Relaxed structures from a DFT study of As on N's site at the perfect basal screw dislocation in GaN (P63mc)

They can include metastable forms and reference structures, such as a clean host or a free molecule. Learned potentials proposed many of the starting structures, and made any amorphous part.

The defect in the dipole's cell (AsGa288N287, charge +1, net moment 1 μB), relaxed in r2SCAN:
576
Lattice="16.6421 -15.5336 1.5917 16.5744 15.5336 -1.592 0 0 12.7345" pbc="T T T"
N 23.269 7.448 -0.696
Ga 10.369 8.066 -0.627
N 12.21 7.445 -0.471
Ga 21.431 8.098 -0.524
N 21.436 10.048 -0.497
Ga 12.214 10.661 -0.479
N 21.418 4.905 -0.423
Ga 12.222 5.494 -0.417
N 17.74 7.46 -0.411
Ga 15.898 8.092 -0.398
N 15.9 10.042 -0.396
Ga 17.739 10.682 -0.394
Ga 21.364 2.975 -0.286
N 15.907 4.865 -0.317
Ga 17.739 5.512 -0.331
N 17.734 12.632 -0.316
Ga 15.897 13.265 -0.287
N 12.205 2.262 -0.187
Ga 15.892 2.915 -0.152
N 17.729 2.275 -0.148
N 15.929 -0.317 0.132
N 21.378 -0.325 0.124
Ga 17.754 0.328 0.104
Ga 12.239 0.318 0.177
N 3.86 2.273 0.212
Ga 29.75 2.922 0.198
N 17.768 -2.901 0.321
Ga 15.927 -2.267 0.295
N 26.007 2.265 0.339
N 12.245 -2.914 0.386
Ga 21.452 -2.287 0.396
N 10.43 -0.322 0.375
Ga 10.412 -2.265 0.529
N 10.403 -5.491 0.65
Ga 23.285 -4.913 0.627
N 23.269 -2.968 0.59
Ga 7.61 2.9 0.562
N 7.613 4.851 0.613
Ga 26.047 5.509 0.617
N 27.017 -5.513 0.94
Ga 6.699 -4.842 0.934
Ga 24.2 8.098 0.874
N 6.689 -2.889 0.964
Ga 24.214 2.896 0.988
N 24.218 4.848 0.964
Ga 9.444 5.482 0.967
N 9.432 7.439 0.956
Ga 27.017 -2.287 1.09
N 20.501 7.471 1.086
Ga 13.137 8.081 1.128
N 13.138 10.032 1.119
Ga 20.505 10.683 1.112
N 28.852 -2.92 1.221
Ga 4.854 -2.269 1.177
N 9.392 2.248 1.242
N 13.149 4.857 1.198
Ga 20.496 5.529 1.179
N 14.977 7.452 1.193
Ga 18.66 8.101 1.175
N 18.664 10.049 1.188
Ga 14.977 10.673 1.199
N 27.05 -0.329 1.26
Ga 6.645 0.35 1.32
N 18.667 4.873 1.266
Ga 14.983 5.502 1.261
N 14.975 12.625 1.29
Ga 18.659 13.268 1.283
N 4.838 -0.319 1.395
Ga 28.889 0.331 1.437
N 20.489 2.283 1.364
Ga 13.135 2.91 1.395
Ga 18.649 2.923 1.421
N 32.537 -0.318 1.472
Ga 1.153 0.327 1.49
N 14.97 2.27 1.454
N 15.002 -13.263 1.733
N 18.708 -0.31 1.722
Ga 14.998 0.323 1.704
Ga 20.536 0.348 1.723
Ga 18.68 -12.615 1.758
N 13.175 -0.321 1.784
As 24.368 -0.227 1.841
N 28.816 2.27 1.787
Ga 4.795 2.922 1.843
N 18.694 -10.665 1.915
Ga 15.017 -10.027 1.923
N 15.007 -2.907 1.901
Ga 18.694 -2.264 1.902
Ga 27.003 2.956 1.922
N 13.179 -10.669 1.988
Ga 20.531 -10.031 2.001
N 15.007 -8.078 1.992
Ga 18.691 -7.441 2.008
N 18.696 -5.488 1.996
Ga 15.007 -4.856 1.99
N 20.539 -2.895 2.008
Ga 13.169 -2.269 1.95
Ga 9.444 0.319 1.958
N 6.59 2.242 2.027
N 20.527 -8.084 2.095
Ga 13.169 -7.438 2.058
N 13.17 -5.493 2.071
Ga 20.535 -4.86 2.069
N 9.462 -8.079 2.228
N 9.462 -2.901 2.162
N 26.999 4.88 2.167
Ga 6.662 5.481 2.195
Ga 24.234 -7.466 2.301
N 24.239 -5.5 2.271
Ga 9.471 -4.848 2.254
Ga 24.232 -2.534 2.251
N 7.633 -5.486 2.504
Ga 26.104 -4.919 2.537
Ga 7.639 -2.252 2.545
N 23.271 7.451 2.488
N 26.1 -2.971 2.642
N 10.39 4.848 2.599
Ga 23.275 5.503 2.565
Ga 10.371 8.061 2.569
N 12.213 7.443 2.714
Ga 21.433 8.1 2.663
N 21.436 10.049 2.688
Ga 12.217 10.659 2.71
N 3.921 -2.9 2.768
Ga 29.782 -2.276 2.841
N 7.687 -0.31 2.76
N 23.21 2.268 2.779
Ga 10.378 2.904 2.832
N 21.434 4.885 2.766
Ga 12.222 5.493 2.767
N 17.739 7.459 2.772
Ga 15.899 8.09 2.785
N 15.901 10.04 2.788
Ga 17.74 10.681 2.79
Ga 21.398 2.942 2.927
N 15.907 4.865 2.866
Ga 17.74 5.51 2.852
N 17.735 12.631 2.868
Ga 15.899 13.264 2.898
N 29.789 -0.321 3.022
Ga 3.903 0.338 3.036
Ga 26.287 0.471 3.028
N 12.205 2.262 2.996
N 17.727 2.275 3.032
Ga 15.891 2.916 3.029
N 2.078 -0.317 3.056
Ga 31.623 0.324 3.083
N 17.757 -13.261 3.328
Ga 15.929 -12.616 3.339
N 15.931 -0.317 3.311
Ga 17.756 0.329 3.28
N 21.476 -0.312 3.402
Ga 12.238 0.318 3.359
N 3.86 2.273 3.395
Ga 29.753 2.923 3.393
N 15.936 -10.668 3.502
Ga 17.773 -10.026 3.512
N 17.768 -2.903 3.498
Ga 15.928 -2.267 3.476
N 21.462 -10.661 3.595
Ga 12.262 -10.016 3.601
N 17.769 -8.076 3.593
Ga 15.93 -7.44 3.584
N 15.931 -5.491 3.583
Ga 17.769 -4.855 3.578
N 12.244 -2.914 3.568
Ga 21.468 -2.279 3.606
N 10.429 -0.322 3.558
N 26.08 2.341 3.577
N 12.241 -8.072 3.658
Ga 21.455 -7.461 3.701
N 21.455 -5.509 3.679
Ga 12.243 -4.859 3.668
Ga 10.411 -2.265 3.713
Ga 7.609 2.899 3.745
Ga 10.401 -7.438 3.806
N 10.403 -5.491 3.832
Ga 23.206 0.46 3.792
N 7.612 4.849 3.797
Ga 26.071 5.515 3.811
N 23.299 -8.095 3.875
Ga 23.294 -4.914 3.866
N 23.282 -2.96 3.856
N 27.023 -5.522 4.148
Ga 6.7 -4.841 4.119
N 6.69 -2.889 4.147
N 9.433 7.43 4.145
Ga 24.204 8.096 4.059
Ga 24.268 2.965 4.193
N 24.236 4.887 4.153
Ga 9.444 5.478 4.153
Ga 27.03 -2.287 4.277
N 20.502 7.464 4.268
Ga 13.137 8.081 4.314
N 13.141 10.032 4.306
Ga 20.504 10.684 4.296
N 28.86 -2.922 4.408
Ga 4.854 -2.269 4.36
N 9.392 2.248 4.426
N 13.148 4.857 4.383
N 18.666 4.873 4.449
Ga 14.982 5.502 4.445
Ga 20.5 5.52 4.361
N 14.977 7.452 4.377
Ga 18.661 8.098 4.357
N 18.665 10.046 4.372
Ga 14.98 10.671 4.383
N 27.105 -0.332 4.527
Ga 6.644 0.35 4.503
N 14.98 12.621 4.475
Ga 18.66 13.268 4.468
N 4.838 -0.319 4.579
N 14.969 2.27 4.635
N 20.462 2.269 4.551
Ga 13.134 2.91 4.578
Ga 18.638 2.925 4.605
N 32.541 -0.319 4.657
Ga 1.155 0.328 4.674
Ga 28.915 0.324 4.662
N 15.005 -13.262 4.917
Ga 18.681 -12.614 4.94
N 18.674 -0.322 4.903
Ga 14.996 0.322 4.883
Ga 20.477 0.337 4.934
N 13.174 -0.322 4.965
N 28.842 2.269 4.986
Ga 4.794 2.922 5.027
N 18.695 -10.664 5.098
Ga 15.018 -10.026 5.107
N 15.007 -2.908 5.082
Ga 13.168 -2.27 5.133
Ga 18.684 -2.275 5.085
Ga 9.444 0.32 5.141
N 13.179 -10.667 5.172
Ga 20.532 -10.029 5.185
N 15.007 -8.078 5.176
Ga 13.17 -7.437 5.243
Ga 18.691 -7.443 5.192
N 18.692 -5.491 5.18
Ga 15.007 -4.856 5.173
N 20.525 -2.906 5.188
N 6.59 2.241 5.21
Ga 27.034 2.949 5.174
N 20.529 -8.08 5.281
N 13.17 -5.492 5.255
Ga 20.53 -4.863 5.254
N 9.462 -2.902 5.346
N 24.31 -0.333 5.277
N 9.47 -8.076 5.414
Ga 9.472 -4.85 5.438
Ga 24.253 -2.289 5.435
N 27.007 4.879 5.373
Ga 6.661 5.48 5.379
Ga 24.239 -7.471 5.494
N 24.248 -5.516 5.468
N 7.634 -5.487 5.688
Ga 26.084 -4.875 5.719
Ga 7.64 -2.253 5.729
N 23.269 7.454 5.673
Ga 10.367 8.074 5.749
N 26.074 -2.917 5.82
N 10.389 4.847 5.784
Ga 23.269 5.509 5.755
Ga 21.43 8.1 5.845
N 7.687 -0.311 5.943
N 23.198 2.207 5.882
N 21.435 4.874 5.947
N 12.208 7.447 5.897
N 21.436 10.049 5.871
Ga 12.213 10.661 5.892
N 3.922 -2.9 5.952
Ga 29.788 -2.28 6.031
Ga 10.377 2.904 6.016
N 15.904 4.865 6.05
Ga 12.22 5.496 5.951
Ga 17.738 5.511 6.035
N 17.739 7.459 5.956
Ga 15.898 8.091 5.969
N 15.902 10.04 5.973
Ga 17.74 10.68 5.974
Ga 26.071 0.326 6.094
Ga 21.402 2.925 6.097
N 17.737 12.63 6.052
Ga 15.901 13.263 6.084
N 2.079 -0.317 6.241
N 29.814 -0.331 6.226
Ga 3.904 0.338 6.22
N 12.204 2.262 6.179
N 17.719 2.273 6.216
Ga 15.886 2.916 6.213
Ga 31.633 0.322 6.277
N 17.76 -13.26 6.511
Ga 15.932 -12.617 6.524
N 15.918 -0.319 6.495
Ga 12.237 0.318 6.542
Ga 17.739 0.328 6.467
N 21.443 -0.327 6.56
N 3.861 2.273 6.579
Ga 29.767 2.92 6.586
N 15.936 -10.668 6.686
Ga 17.774 -10.027 6.695
N 17.761 -2.907 6.682
Ga 15.922 -2.269 6.66
N 10.428 -0.322 6.741
Ga 23.253 0.323 6.713
N 26.011 2.254 6.725
N 21.461 -10.662 6.778
Ga 12.268 -10.016 6.794
N 12.243 -8.072 6.843
N 17.768 -8.077 6.776
Ga 15.929 -7.441 6.768
N 15.929 -5.493 6.767
Ga 17.766 -4.858 6.762
N 12.244 -2.915 6.751
Ga 21.453 -2.285 6.783
Ga 21.462 -7.452 6.885
N 21.465 -5.497 6.86
Ga 12.243 -4.86 6.853
Ga 10.411 -2.265 6.896
Ga 7.61 2.899 6.929
Ga 10.402 -7.439 6.994
N 10.403 -5.491 7.018
Ga 23.303 -4.867 7.029
N 23.29 -2.909 7.003
N 7.614 4.848 6.979
Ga 26.053 5.507 6.998
N 23.298 -8.1 7.06
Ga 24.202 8.1 7.243
N 27.014 -5.505 7.322
Ga 6.7 -4.841 7.302
N 6.69 -2.889 7.331
N 24.219 4.851 7.326
Ga 9.444 5.484 7.335
N 9.431 7.439 7.325
Ga 24.216 2.906 7.352
N 20.501 7.462 7.449
Ga 4.854 -2.269 7.544
Ga 27.027 -2.277 7.459
Ga 20.498 5.516 7.539
Ga 13.135 8.083 7.497
Ga 18.661 8.097 7.541
N 13.138 10.033 7.489
Ga 20.504 10.684 7.479
N 28.855 -2.923 7.591
N 27.052 -0.329 7.647
N 9.393 2.247 7.61
N 13.146 4.859 7.566
N 18.663 4.873 7.631
Ga 14.98 5.503 7.628
N 14.976 7.453 7.561
N 18.665 10.046 7.556
Ga 14.977 10.673 7.566
Ga 6.645 0.35 7.687
N 20.462 2.272 7.725
N 14.974 12.623 7.658
Ga 18.66 13.267 7.652
N 4.838 -0.319 7.763
N 32.548 -0.321 7.848
Ga 28.864 0.319 7.818
N 14.964 2.271 7.819
Ga 13.131 2.912 7.761
Ga 18.637 2.925 7.783
Ga 1.158 0.328 7.861
N 15.016 -13.263 8.106
Ga 18.682 -12.614 8.125
N 13.168 -0.323 8.149
N 18.668 -0.32 8.081
Ga 14.987 0.322 8.067
Ga 20.482 0.337 8.087
N 28.816 2.266 8.158
Ga 4.795 2.922 8.21
N 18.695 -10.664 8.282
Ga 15.021 -10.027 8.294
N 15.003 -2.909 8.266
Ga 13.165 -2.27 8.317
Ga 18.68 -2.272 8.266
N 24.307 -0.33 8.346
Ga 9.445 0.319 8.325
Ga 26.991 2.913 8.324
N 13.185 -10.669 8.361
Ga 20.533 -10.027 8.367
N 15.008 -8.079 8.36
Ga 13.17 -7.44 8.429
Ga 18.691 -7.444 8.375
N 13.168 -5.494 8.44
N 18.691 -5.493 8.362
Ga 15.005 -4.858 8.357
Ga 20.53 -4.865 8.435
N 20.518 -2.91 8.369
N 6.59 2.241 8.394
N 20.53 -8.078 8.461
N 9.463 -2.901 8.53
N 26.995 4.855 8.546
N 9.463 -8.081 8.599
N 24.242 -5.502 8.639
Ga 9.472 -4.848 8.622
Ga 24.245 -2.277 8.6
Ga 6.661 5.479 8.56
Ga 24.235 -7.46 8.671
N 7.634 -5.485 8.872
Ga 26.079 -4.866 8.899
Ga 7.64 -2.253 8.913
Ga 23.267 5.503 8.928
N 23.268 7.451 8.852
Ga 10.366 8.078 8.93
N 26.066 -2.91 9.001
N 10.389 4.847 8.965
Ga 21.43 8.1 9.025
N 3.922 -2.9 9.136
N 7.688 -0.311 9.127
N 23.194 2.243 9.059
N 21.428 4.88 9.129
Ga 12.22 5.497 9.135
N 12.207 7.449 9.081
N 17.738 7.46 9.139
N 21.436 10.049 9.054
Ga 12.21 10.664 9.074
Ga 29.781 -2.275 9.21
Ga 26.051 0.315 9.231
Ga 10.378 2.904 9.2
N 15.903 4.866 9.232
Ga 17.735 5.512 9.217
Ga 15.898 8.092 9.152
N 15.901 10.041 9.155
Ga 17.739 10.681 9.156
N 17.734 12.631 9.235
Ga 21.393 2.933 9.272
Ga 15.897 13.264 9.265
N 2.081 -0.317 9.427
N 29.79 -0.325 9.39
Ga 3.905 0.338 9.405
N 12.205 2.262 9.364
N 17.715 2.274 9.396
Ga 15.883 2.917 9.395
Ga 31.617 0.322 9.451
Ga 17.727 0.328 9.64
N 17.763 -13.261 9.697
Ga 15.936 -12.617 9.711
N 15.91 -0.32 9.675
N 21.425 -0.322 9.717
Ga 12.238 0.318 9.728
Ga 23.23 0.348 9.733
Ga 15.92 -2.269 9.843
N 3.862 2.273 9.764
Ga 29.75 2.917 9.757
N 15.939 -10.669 9.872
Ga 17.775 -10.027 9.88
Ga 17.764 -4.859 9.943
N 12.244 -2.914 9.937
N 17.758 -2.908 9.864
N 10.429 -0.322 9.926
N 25.999 2.248 9.903
N 21.461 -10.662 9.96
Ga 12.255 -10.027 9.973
N 12.238 -8.079 10.026
N 17.768 -8.078 9.96
Ga 15.929 -7.442 9.952
N 15.927 -5.493 9.951
N 21.463 -5.5 10.043
Ga 12.243 -4.859 10.037
Ga 21.448 -2.281 9.957
Ga 21.461 -7.454 10.067
Ga 10.412 -2.265 10.081
Ga 7.609 2.899 10.112
N 23.298 -8.101 10.238
Ga 10.4 -7.438 10.176
N 10.403 -5.491 10.2
Ga 23.3 -4.864 10.203
N 23.283 -2.907 10.171
N 7.612 4.849 10.163
Ga 26.053 5.51 10.171
Ga 24.2 8.094 10.426
N 27.012 -5.5 10.504
Ga 6.7 -4.841 10.486
N 6.69 -2.889 10.515
Ga 24.216 2.936 10.511
N 24.221 4.872 10.504
Ga 9.444 5.48 10.517
N 9.432 7.432 10.505
Ga 27.019 -2.274 10.637
N 20.499 7.47 10.631
Ga 4.854 -2.269 10.728
N 13.148 4.858 10.749
Ga 20.492 5.528 10.717
N 14.977 7.453 10.744
Ga 13.137 8.083 10.679
Ga 18.659 8.1 10.724
N 13.139 10.034 10.67
N 18.663 10.048 10.739
Ga 14.977 10.674 10.749
Ga 20.504 10.683 10.663
N 28.849 -2.919 10.773
N 27.043 -0.325 10.808
N 9.393 2.248 10.794
N 18.66 4.877 10.813
Ga 14.982 5.503 10.813
N 14.972 12.625 10.841
Ga 18.659 13.268 10.834
N 4.839 -0.319 10.947
Ga 6.646 0.35 10.871
N 20.454 2.279 10.904
Ga 13.135 2.911 10.946
N 32.538 -0.319 11.025
Ga 1.153 0.327 11.042
Ga 28.856 0.321 10.988
N 14.97 2.271 11.006
Ga 18.628 2.929 10.963
Ga 20.44 0.341 11.232
N 15.005 -13.263 11.285
Ga 18.683 -12.614 11.31
N 13.174 -0.321 11.335
N 18.644 -0.324 11.253
Ga 14.996 0.322 11.256
N 28.811 2.267 11.338
Ga 18.677 -2.274 11.447
N 24.284 -0.306 11.41
Ga 4.795 2.922 11.394
N 13.179 -10.671 11.541
N 18.695 -10.665 11.466
Ga 15.017 -10.028 11.476
Ga 20.532 -10.029 11.55
N 15.006 -8.079 11.544
N 18.688 -5.493 11.545
Ga 15.006 -4.857 11.541
N 15.007 -2.908 11.454
N 20.515 -2.912 11.547
Ga 13.168 -2.269 11.502
Ga 9.445 0.32 11.51
Ga 26.989 2.927 11.486
N 20.528 -8.082 11.642
Ga 13.168 -7.441 11.61
Ga 18.69 -7.444 11.558
N 13.169 -5.495 11.623
Ga 20.526 -4.867 11.614
N 6.591 2.242 11.578
N 9.462 -2.902 11.714
N 26.993 4.863 11.723
Ga 6.662 5.481 11.745
N 9.464 -8.079 11.78
Ga 24.237 -7.472 11.846
N 24.245 -5.518 11.807
Ga 9.471 -4.849 11.805
Ga 24.228 -2.261 11.767
N 7.633 -5.488 12.055
Ga 26.073 -4.863 12.079
Ga 7.64 -2.252 12.097
N 10.39 4.848 12.15
Ga 23.269 5.497 12.116
N 26.054 -2.899 12.185
N 23.18 2.34 12.206
N 3.921 -2.9 12.319
N 7.688 -0.31 12.311
Ga 29.779 -2.277 12.39
Ga 26.048 0.348 12.369
Ga 10.378 2.904 12.383
N 2.078 -0.316 12.608
N 29.785 -0.323 12.565
Ga 3.903 0.339 12.587
Ga 31.619 0.324 12.631
Ga 23.086 0.472 12.639
N 17.758 -13.261 12.879
Ga 15.93 -12.617 12.89
N 15.937 -10.669 13.054
N 21.461 -10.661 13.144
Ga 17.774 -10.027 13.063
N 17.768 -8.077 13.144
Ga 15.93 -7.441 13.135
N 15.931 -5.491 13.135
Ga 17.769 -4.854 13.13
Ga 12.254 -10.023 13.154
N 12.239 -8.077 13.21
N 21.446 -5.513 13.225
Ga 12.243 -4.859 13.22
Ga 21.453 -7.464 13.25
N 23.298 -8.096 13.422
Ga 10.399 -7.439 13.358
